First-principles data

GGA-PBE run on MnP-type PtGe finished: density of electronic states g(E) within roughly 0.4 eV on either side of the Fermi level = 0.267 states/eV per atom
MACE-MPA-0 (machine-learned potential) run on MoVS4 in P-6m2, #187, point defect Fe_Mo, 1 in 4 (remark: doubtful: it includes the strain energy of another functional's geometry) finished: energy of substitution = 2.29 eV
r²SCAN run on 4H-SiC(10-10) surface, 10.7 Å film, hydrogen-capped finished: ionization potential (IP) = 5.18 eV
GGA-PBEsol run on WMo2 in I4/mmm, (110) surface, 11.1 Å film finished: density of electronic states g(E) within roughly 0.2 eV on either side of the Fermi level = 0.751 states/eV per atom
HSE06@PBE run on NaLiSb2Se4(010) surface in Cm, #8, 8.6 Å film finished: ionization potential (IP) = 5.09 eV
GGA-PBE run on ZrMoS4 in Cm, sheet, 2 layers finished: work function = 6.09 eV
GGA-PBEsol run on CoCuAl2(110) surface in P4/mmm, #123, 4.0 Å film finished: specific surface energy = 1.84 J m-2
GGA-PBEsol run on Cu2As in P4/nmm, (100) surface, 5.6 Å film finished: specific surface energy = 1.05 J m-2
GGA-PBE run on Na3Li5Se4 in P-43m finished: one-third of the trace of the high-frequency dielectric tensor = 4.142, n∞ (orientational average) = 2.035, birefringence Δn (ne − no) = 0.000
GGA-PBEsol run on VNiSi in F-43m finished: a-axis length = 5.431 Å, D_calc = 5.710 g cm⁻³, avg. NN distance rNN = 2.352 Å, shortest nearest-neighbor distance = 2.352 Å
LDA run on Pt4S3Se4Te in Pm, #6 finished: density of electronic states g(E) within roughly 0.4 eV on either side of the Fermi level = 0.249 states/eV per atom
GGA-PBEsol run on Li2FeCoP2 in P-4m2, #115 finished: density of electronic states g(E) within roughly 0.4 eV on either side of the Fermi level = 0.316 states/eV per atom
revPBE+D3 run on α-SnO finished: density of electronic states g(E) within roughly 0.2 eV on either side of the Fermi level = 0.038 states/eV per atom
r²SCAN+D4 run on Na2AgAl3O6 in C2/m (remark: doubtful: the cell and its end members may not have kept one structure) finished: enthalpy of mixing ΔH_mix from the R-3m end members NaAlO2 and AgAlO2 = 36.52 meV atom⁻¹
HSE06@PBE run on anatase-type ZrO2(100) surface in I41/amd, #141, 4.0 Å film finished: EA = 2.36 eV; vs experiment: ZrO2 (phase not stated): electron affinity 2.07 eV
PET-OMat-S (machine-learned potential) run on M'-YTaO4 in P2/c, #13, point defect Ta_Y[0], 24-atom cell, from the pure elements finished: E_f = 5.55 eV
r²SCAN+D3(BJ) run on In8P3As5 in Pm, #6 finished: calculated largest energy gap near the Fermi level = 0.375 eV, calculated occupied-unoccupied gap = 0.375 eV
GGA-PBEsol run on Al2NP in P3m1, (11-20) surface, 3.5 Å film finished: EA = 3.17 eV
rVV10 run on Mo4SSe7 in P3m1, #156, point defect Mo_i[0], 36-atom cell finished: total spin moment ms of the cell = 4 Bohr magnetons, largest single-site spin moment (m_max) = 2.170 Bohr magnetons
GGA-PBE run on hcp La(0001) surface, 18.2 Å film finished: work function = 3.17 eV; vs experiment: La (α, hexagonal, P63/mmc): work function 3.5 eV
LDA run on CdZn2S3 in I-4m2, #119, point defect Cl_S (next to 2 Cd and 2 Zn), 1 in 15 (remark: doubtful: it includes the strain energy of another functional's geometry) finished: energy of substitution = 1.31 eV
GGA-PBE run on NbSe2 in P63/mmc, #194 finished: density of electronic states g(E) within roughly 0.4 eV on either side of the Fermi level = 0.598 states/eV per atom
LAK run on AlIn3N2As2 in P3m1 (remark: doubtful: it includes the strain energy of another functional's geometry) finished: enthalpy of mixing ΔH_mix from the P3m1 end members Al2NAs and In2NAs = 143.3 meV atom⁻¹
r²SCAN run on CaF2-type NiSi2(111) surface, 18.7 Å film (remark: doubtful: it includes the strain energy of another functional's geometry) finished: specific surface energy = 1.15 J m-2